First-principles data

[HSEsol] BaSrCa2Pt (space group P2/m, #10): density of states within about 0.4 eV of the Fermi level = 0.663 states/eV per atom
[rVV10] NbV5Mo2 (space group I4/mmm, #139): density of states within about 0.4 eV of the Fermi level = 1.339 states/eV per atom
[optB88-vdW] WMoIr3Co3 (space group P-6m2, #187), neutral Ir-site vacancy, cell size N_atoms = 24: density of states within about 0.4 eV of the Fermi level = 0.844 states/eV per atom, spin polarisation near the Fermi level = 0.16 %, largest spin moment on one atom = 0.625 μB
[HSE12s] MgCoNi2C (space group P4/mmm, #123), neutral Co-on-Ni antisite defect, cell size N_atoms = 30: density of states within about 0.4 eV of the Fermi level = 0.284 states/eV per atom